According to rev-vdW-DF2, PbSe [Cmcm] has a length of lattice vector a of 4.280 angstrom, a lattice parameter b of 12.00 angstrom and a lattice parameter c of 4.472 angstrom.
According to DFT-PBEsol, aluminum incorporated on the tin sublattice (Al_{Sn}) (next to 2 Se and 4 Te) in Sn4SeTe3 [C2/m, #12] (with 25% aluminum) has a length of lattice vector a of 14.43 angstrom, a lattice parameter b of 4.177 angstrom, a lattice parameter c of 7.556 angstrom, an average distance from the impurity site to the 6 nearest atoms of 2.854 angstrom and a ΔV_atom/V_atom of -6.534 %.
According to DFT (LDA), arsenic incorporated on the germanium sublattice (As_{Ge}) (site 6 of 7) in Ge7Sn [P3m1, #156] (on 1 of 28 sublattice sites) has a length of lattice vector a of 4.071 angstrom, a lattice parameter c of 13.26 angstrom, an average distance from the impurity site to the 4 nearest atoms of 2.524 angstrom and a ΔV_atom/V_atom of 0.620 %.
At the DFT-PBEsol level, gallium incorporated on the silicon sublattice (Ga_{Si}) in 2H-SiC (with 5.56% gallium) shows a length of lattice vector a of 3.090 angstrom, a lattice parameter c of 5.089 angstrom and a ΔV_atom/V_atom of 1.228 %.
According to DFT-r2SCAN, Ba2YInTe5 [P2_1, #4] has a length of lattice vector a of 4.568 angstrom, a lattice parameter b of 14.31 angstrom and a lattice parameter c of 10.49 angstrom.
According to DFT-PBEsol, Mg2CdO3 [Immm] has a length of lattice vector a of 3.088 angstrom, a lattice parameter b of 4.445 angstrom, a lattice parameter c of 9.386 angstrom, a ρ of 5.387 g/cm³, an average nearest-neighbor distance ⟨d_NN⟩ of 2.117 angstrom and a shortest interatomic distance of 2.068 angstrom.
According to DFT-PBE, TiNiAl2 [I4/mmm, #139] has a length of lattice vector a of 4.320 angstrom, a lattice parameter c of 6.087 angstrom, a ρ of 4.693 g/cm³, an average nearest-neighbor distance ⟨d_NN⟩ of 2.642 angstrom and a shortest interatomic distance of 2.642 angstrom.
At the DFT-r2SCAN level, GaAlBAs3 [P3m1, #156] shows a length of lattice vector a of 3.807 angstrom and a lattice parameter c of 9.463 angstrom.